C10H9BrClNO2 (space group P2_1, No. 4) / r²SCAN+rVV10 / nearest-neighbour bond length d(H–N): 1.03 Å / nearest-neighbour bond length d(C–H): 1.08 Å / nearest-neighbour bond length d(C–O): 1.22 Å / C–C nearest-neighbor distance: 1.39 Å / nearest-neighbour bond length d(C–Cl): 1.82 Å / nearest-neighbour bond length d(C–Br): 1.90 Å
Na3PdCr2Se6 (space group C2/m, No. 12) / r2SCAN / nearest-neighbour bond length d(Pd–Se): 2.54 Å / nearest-neighbour bond length d(Cr–Se): 2.55 Å / nearest-neighbour bond length d(Na–Se): 2.96 Å
CsHo3Te5 (space group Pnma, No. 62) / r²SCAN+rVV10 / nearest-neighbour bond length d(Ho–Te): 2.99 Å / nearest-neighbour bond length d(Cs–Te): 3.84 Å
Rb2MgPu2S6 (space group C2/m) / r²SCAN+rVV10 / nearest-neighbour bond length d(Mg–S): 2.65 Å / nearest-neighbour bond length d(Pu–S): 2.69 Å / nearest-neighbour bond length d(Rb–S): 3.31 Å